According to LAK ΔSCF on r²SCAN geometries, an O atom (of a hydroxyl; neighbours Zn at 1.88 Å (which has 4 O), In at 2.20 Å (6 O); H at 0.997 Å; 1.0 Å from the defect) at an O vacancy holding two H (charge +2; as one H on metal and a hydroxyl; the missing O was bonded to 1 In, 1 Ga and 2 Zn; nearest metals Ga at 1.9 Å, Zn at 2.1 Å, Zn at 2.5 Å, In at 2.6 Å and Ga at 3.5 Å) in InGaZnO4 (amorphous, quench rate = 3 K/ps) (remark: a learned potential made the glass; includes a lasting rearrangement of the glass; without the cell's charged background, about 0.2 eV higher per unit of positive charge) has a core-level O 1s binding-energy shift (relative to its element's mean in the defect-free film) of 0.73 eV.

At the RPBE//r²SCAN+rVV10 level, the reaction OH(surface) + 1/2 Cl2(g) → Cl(surface) + 1/2 O2(g) + 1/2 H2(g) on α-quartz SiO2(0001) with 9.7 geminal silanols per nm², following Cl-for-OH substitution at 0.7 per nm² (surface area of 1.44 nm² per cell) (remark: not checked against measurements) shows a mean reaction energy (from zero up to this coverage) of 1.94 eV.

At the harmonic transition-state theory on rev-vdW-DF2 level, the reaction Ru(dmpd)* → Ru(CH3C(CH2)CHC(CH2)CH2)* + H* on Ru(10-15) (dmpd: 2,4-dimethylpentadienyl) (remark: this method missed its lab check on barriers) shows a log10 of the forward rate constant in s⁻¹ (200 °C) of 7.6, a log10 of the forward rate constant in s⁻¹ (300 °C) of 8.5, a log10 of the forward rate constant in s⁻¹ (400 °C) of 9.1 and a log10 of the backward rate constant in s⁻¹ (300 °C, per site at unit coverages) of 5.8.